Computed values

Q: What does DFT-r2SCAN give for a Ga atom (neighbours O at 1.90, 1.91, 1.97 and 2.05 Å; H at 1.57 Å; nearest metal Ga at 3.04 Å; 1.57 Å from the defect) at interstitial H (charge -1; as H on metal; nearest metals Ga at 1.6 Å, Ga at 2.5 Å, Ga at 3.0 Å, Ga at 3.2 Å and Ga at 3.3 Å) in a-Ga₂O₃ (remark: not checked against measurements; a learned potential made the glass; usually not the lowest form at this charge; includes a lasting rearrangement of the glass; without the cell's charged background, about 0.2 eV higher per unit of positive charge; with the core hole its sign may differ)?
A: The initial-state Ga 1s binding-energy shift (relative to its element's mean in the defect-free film) is -0.55 eV and the initial-state Ga 1s binding-energy shift (relative to the same atom without the defect) is -0.76 eV.

Task: estimate the DFT-r2SCAN result for a Ga atom (bonded to 4 O; 2.52 Å from the defect) at interstitial H (charge -1; as H on metal; nearest metals In at 1.8 Å, Ga at 2.2 Å, Ga at 2.5 Å, Ga at 2.7 Å and In at 2.8 Å) in a-In–Ga–Zn–O with cation ratio In:Ga:Zn = 1:4:1 (remark: not checked against measurements; a learned potential made the glass; usually not the lowest form at this charge; includes a lasting rearrangement of the glass; without the cell's charged background, about 0.2 eV higher per unit of positive charge; with the core hole its sign may differ).
Answer: initial-state Ga 1s binding-energy shift (relative to its element's mean in the defect-free film) 0.35 eV and initial-state Ga 1s binding-energy shift (relative to the same atom without the defect) 0.15 eV

Task: estimate the DFT-r2SCAN result for a Ga atom (bonded to 4 O; 3.33 Å from the defect) at interstitial H (charge +1; as a hydroxyl; nearest metals Ga at 2.3 Å, Ga at 2.4 Å, Ga at 2.6 Å, Ga at 3.3 Å and Ga at 3.3 Å) in amorphous ternary oxide containing gallium and zinc in a mole ratio of 2 to 1 (remark: not checked against measurements; a learned potential made the glass; without the cell's charged background, about 0.2 eV higher per unit of positive charge; with the core hole its sign may differ).
Answer: initial-state Ga 1s binding-energy shift (relative to its element's mean in the defect-free film) 0.29 eV and initial-state Ga 1s binding-energy shift (relative to the same atom without the defect) 0.01 eV

Q: What does DFT-r2SCAN give for a Ga atom (bonded to 4 O; 3.75 Å from the defect) at an O vacancy (charge 0; the missing O was bonded to 3 Ga; nearest metals Ga at 1.5 Å, Ga at 1.6 Å, Ga at 2.1 Å, Ga at 3.3 Å and Ga at 3.4 Å) in amorphous ternary oxide containing indium and gallium in a mole ratio of 1 to 5 (remark: not checked against measurements; a learned potential made the glass; with the core hole its sign may differ)?
A: The initial-state Ga 1s binding-energy shift (relative to its element's mean in the defect-free film) is 0.90 eV and the initial-state Ga 1s binding-energy shift (relative to the same atom without the defect) is 0.35 eV.

Q: What does DFT-r2SCAN give for a Ga atom (bonded to 4 O; 3.26 Å from the defect) at an O vacancy holding two H (charge 0; as two H on metals; the missing O was bonded to 3 Ga; nearest metals Ga at 1.7 Å, Ga at 1.9 Å, Ga at 2.0 Å, Ga at 3.2 Å and Zn at 3.2 Å) in amorphous ternary oxide containing gallium and zinc in a mole ratio of 5 to 1 (remark: not checked against measurements; a learned potential made the glass; includes a lasting rearrangement of the glass; with the core hole its sign may differ)?
A: The initial-state Ga 1s binding-energy shift (relative to its element's mean in the defect-free film) is 0.37 eV and the initial-state Ga 1s binding-energy shift (relative to the same atom without the defect) is 0.00 eV.

Q: What does DFT-r2SCAN give for a Ga atom (bonded to 5 O; 3.75 Å from the defect) at an O vacancy (charge 0; the missing O was bonded to 2 In and 2 Ga; nearest metals Ga at 1.3 Å, In at 1.9 Å, In at 2.2 Å, Ga at 2.6 Å and Ga at 3.6 Å) in amorphous ternary oxide containing indium and gallium in a mole ratio of 1 to 1 (remark: not checked against measurements; a learned potential made the glass; with the core hole its sign may differ)?
A: The initial-state Ga 1s binding-energy shift (relative to its element's mean in the defect-free film) is 0.10 eV and the initial-state Ga 1s binding-energy shift (relative to the same atom without the defect) is -0.04 eV.

Task: estimate the DFT-r2SCAN result for a Ga atom (bonded to 4 O; 3.28 Å from the defect) at an O vacancy holding one H (charge +1; as H on metal; the missing O was bonded to 1 In and 2 Ga; nearest metals Ga at 1.7 Å, In at 2.7 Å, Ga at 2.9 Å, Ga at 3.0 Å and Zn at 3.1 Å) in a-In–Ga–Zn–O with cation ratio In:Ga:Zn = 1:2:1 (remark: not checked against measurements; a learned potential made the glass; without the cell's charged background, about 0.2 eV higher per unit of positive charge; with the core hole its sign may differ).
Answer: initial-state Ga 1s binding-energy shift (relative to its element's mean in the defect-free film) 0.52 eV and initial-state Ga 1s binding-energy shift (relative to the same atom without the defect) -0.10 eV

Q: What does DFT-r2SCAN give for a Ga atom (bonded to 5 O; 2.39 Å from the defect) at interstitial H (charge +1; as a hydroxyl; nearest metals Ga at 2.4 Å, Ga at 2.5 Å, Ga at 2.9 Å, Ga at 2.9 Å and In at 3.4 Å) in amorphous In-Ga-Zn oxide (In:Ga:Zn = 2:3:1) (remark: not checked against measurements; a learned potential made the glass; without the cell's charged background, about 0.2 eV higher per unit of positive charge; with the core hole its sign may differ)?
A: The initial-state Ga 1s binding-energy shift (relative to its element's mean in the defect-free film) is -0.06 eV and the initial-state Ga 1s binding-energy shift (relative to the same atom without the defect) is 0.14 eV.

Q: What does DFT-r2SCAN give for a Ga atom (bonded to 5 O; 3.90 Å from the defect) at an O vacancy (charge 0; the missing O was bonded to 2 In and 1 Ga; nearest metals Ga at 1.6 Å, In at 1.7 Å, In at 2.7 Å, In at 2.9 Å and Ga at 3.4 Å) in amorphous In-Ga oxide (In:Ga = 1:2) (remark: not checked against measurements; a learned potential made the glass; with the core hole its sign may differ)?
A: The initial-state Ga 1s binding-energy shift (relative to its element's mean in the defect-free film) is 0.17 eV and the initial-state Ga 1s binding-energy shift (relative to the same atom without the defect) is -0.19 eV.

Task: estimate the DFT-r2SCAN result for a Ga atom (bonded to 4 O; 2.71 Å from the defect) at interstitial H (charge +1; as a hydroxyl; nearest metals Ga at 2.4 Å, Zn at 2.4 Å, Ga at 2.7 Å, Ga at 2.7 Å and Zn at 2.9 Å) in amorphous ternary oxide containing gallium and zinc in a mole ratio of 1 to 1 (remark: not checked against measurements; a learned potential made the glass; includes a lasting rearrangement of the glass; without the cell's charged background, about 0.2 eV higher per unit of positive charge; with the core hole its sign may differ).
Answer: initial-state Ga 1s binding-energy shift (relative to its element's mean in the defect-free film) 0.05 eV and initial-state Ga 1s binding-energy shift (relative to the same atom without the defect) 0.12 eV

Q: What does DFT-r2SCAN give for a Ga atom (neighbours O at 1.87, 1.89 and 1.92 Å; H at 1.68 and 1.79 Å; nearest metal Ga at 3.15 Å; 1.59 Å from the defect) at an O vacancy holding two H (charge 0; as two H on metals; the missing O was bonded to 2 In and 2 Ga; nearest metals Ga at 1.6 Å, Ga at 1.9 Å, In at 2.9 Å, In at 3.4 Å and In at 3.5 Å) in a-In–Ga–Zn–O with cation ratio In:Ga:Zn = 3:2:1 (remark: not checked against measurements; a learned potential made the glass; includes a lasting rearrangement of the glass; with the core hole its sign may differ)?
A: The initial-state Ga 1s binding-energy shift (relative to its element's mean in the defect-free film) is 0.56 eV and the initial-state Ga 1s binding-energy shift (relative to the same atom without the defect) is 0.45 eV.